Computed values

Calculations on tetragonal Au₂RhY in No. 119 with r2SCAN yield a reflectance (450 nm) of 53 %, a reflectance (550 nm) of 55 %, a reflectance (633 nm) of 55 % and a reflectance (650 nm) of 55 %.
Calculations on orthorhombic Sc₄SeS₃ in No. 65 with r2SCAN yield a reflectance (450 nm) of 21 %, a reflectance (550 nm) of 58 %, a reflectance (633 nm) of 67 % and a reflectance (650 nm) of 68 %.
Calculations on rhombohedral BiPd₈Sr₃ in No. 160 with r2SCAN yield a reflectance (450 nm) of 48 %, a reflectance (550 nm) of 51 %, a reflectance (633 nm) of 54 % and a reflectance (650 nm) of 55 %.
With r2SCAN, we obtain for Pt2AuIn in P4/mmm a reflectance (450 nm) of 55 %, a reflectance (550 nm) of 60 %, a reflectance (633 nm) of 64 % and a reflectance (650 nm) of 64 %.
With r2SCAN, we obtain for monoclinic Al₂AuY₂ in No. 12 a reflectance (450 nm) of 44 %, a reflectance (550 nm) of 49 %, a reflectance (633 nm) of 51 % and a reflectance (650 nm) of 53 %.
With r2SCAN, we obtain for hexagonal Mn₃ScB₂ in No. 191 a reflectance (450 nm) of 49 %, a reflectance (550 nm) of 47 %, a reflectance (633 nm) of 48 % and a reflectance (650 nm) of 48 %.
Calculations on FeCo5 in Cmmm with r2SCAN yield a reflectance (450 nm) of 55 %, a reflectance (550 nm) of 63 %, a reflectance (633 nm) of 63 % and a reflectance (650 nm) of 64 %.
Calculations on tetragonal Al₃GaPt₄Sr₂ in No. 115 with r2SCAN yield a reflectance (450 nm) of 57 %, a reflectance (550 nm) of 65 %, a reflectance (633 nm) of 68 % and a reflectance (650 nm) of 68 %.
Calculations on orthorhombic Al₂ZrHf in No. 38 with r2SCAN yield a reflectance (450 nm) of 45 %, a reflectance (550 nm) of 47 %, a reflectance (633 nm) of 51 % and a reflectance (650 nm) of 51 %.
Calculations on monoclinic RhCoTe₄ in No. 10 with r2SCAN+rVV10 yield a reflectance (450 nm) of 54 %, a reflectance (550 nm) of 55 %, a reflectance (633 nm) of 51 % and a reflectance (650 nm) of 51 %.
With r2SCAN, we obtain for tetragonal MgCa₂Ba in No. 99 a reflectance (450 nm) of 54 %, a reflectance (550 nm) of 53 %, a reflectance (633 nm) of 65 % and a reflectance (650 nm) of 65 %.
Calculations on orthorhombic Zr₆ON₂ in No. 58 with r2SCAN yield a reflectance (450 nm) of 44 %, a reflectance (550 nm) of 45 %, a reflectance (633 nm) of 48 % and a reflectance (650 nm) of 48 %.
With r2SCAN, we obtain for TiVSb in Pmmn a reflectance (450 nm) of 53 %, a reflectance (550 nm) of 51 %, a reflectance (633 nm) of 53 % and a reflectance (650 nm) of 54 %.
With r2SCAN, we obtain for orthorhombic GaRh₅Mg₆ in No. 71 a reflectance (450 nm) of 54 %, a reflectance (550 nm) of 65 %, a reflectance (633 nm) of 67 % and a reflectance (650 nm) of 67 %.
Calculations on monoclinic Y₄SbPS₂ in No. 10 with r2SCAN yield a reflectance (450 nm) of 28 %, a reflectance (550 nm) of 23 %, a reflectance (633 nm) of 21 % and a reflectance (650 nm) of 20 %.
Calculations on Au6Zn2Al in C2/m with r2SCAN yield a reflectance (450 nm) of 62 %, a reflectance (550 nm) of 69 %, a reflectance (633 nm) of 72 % and a reflectance (650 nm) of 72 %.